Formula	Space group	System	Functional	Remark	Surface energy [J/m2]
(10-13) LaO surface	P3m1	-	r2SCAN	-	1.04
(113) In6AgRh5 surface	Pmmm	-	r2SCAN+rVV10	-	1.31
Co3O4	Fd-3m	(100) surface	r2SCAN+U	may be polar	1.94
(0001) Sc15Rb7S18 surface	R-3	-	r2SCAN+rVV10	-	0.09
(001) WTl2O4 surface	C2	-	r2SCAN	-	0.13
Zr2Ag2Al	I4/mmm	(001) surface	r2SCAN	-	0.96
(110) ZnO surface	Cmmm	-	r2SCAN	-	0.83
(103) Al2CuO4 surface	I4_1/amd	-	r2SCAN+U+rVV10	may be polar	1.87
(010) SF8 surface	P-1	-	r2SCAN+rVV10	-	0.07
(110) ZnRh2Ge surface	Fm-3m	-	r2SCAN	-	1.21
(10-1) Al3CuO6 surface	C2	-	r2SCAN+U	-	1.65
In3AlAs4	P-43m	(331) surface	r2SCAN+rVV10	may be polar	0.92